compound  system  method  remark  result
an adatom of Ti on free-standing monolayer 2H-MoS2  -  r2SCAN+rVV10  not checked against measurements  formation energy of the neutral defect relative to hcp Ti 1.81 eV
wurtzite GaN with Zn on 6.25% of the cation sites and compensating vacancies on 2.08% of the N sites  stress-free, one quasi-random Ga45Zn3N47 cell, single domain  r2SCAN meta-GGA  not checked against measurements  elastic stiffness constant C11 332 GPa; elastic stiffness constant C12 126 GPa; elastic stiffness constant C13 91 GPa; elastic stiffness constant C33 369 GPa; elastic stiffness constant C44 88 GPa